Benchmark for CaPdF4 (I4/mcm)

### Lattice constant a
| source | value | notes |
|---|---|---|
| measured | 5.521 Å | KBrF4 type |
| PBEsol | 5.529 Å | calculated |
| r2SCAN | 5.529 Å | calculated |

### Density
| source | value | notes |
|---|---|---|
| measured | 4.59 g/cm³ | KBrF4 type, pycnometry |
| r2SCAN | 4.59 g/cm³ | calculated |
| HSE06 | 4.51 g/cm³ | calculated |
| r²SCAN+rVV10 | 4.66 g/cm³ | calculated |
| PBE0 | 4.52 g/cm³ | calculated |
| PBEsol | 4.623 g/cm³ | calculated |

### Lattice constant c
| source | value | notes |
|---|---|---|
| measured | 10.57 Å | KBrF4 type |
| r2SCAN | 10.53 Å | calculated |
| PBEsol | 10.46 Å | calculated |